DFT results

PBE+D3 predicts that rhombohedral CuCNTe in R3m, no. 160 has a directionally averaged hole effective mass (harmonic mean) of 0.328 m_e. r²SCAN predicts that trigonal GeSiO4 in P321, no. 150 (-2.4% biaxial strain in the (0001) plane) has a directionally averaged hole effective mass (harmonic mean) of 2.104 m_e, a ΔE vs. the undeformed cell of 5.171 meV per atom and a mean in-plane stress σ∥ (positive = tensile) of -1.772 GPa. DFT-LDA gives monoclinic Al3Sc2YN6 in Cm, no. 8 a directionally averaged hole effective mass (harmonic mean) of 0.510 m_e. GGA-PBEsol predicts that CdZn2Ga2O6 in R3m has a directionally averaged hole effective mass (harmonic mean) of 1.057 m_e.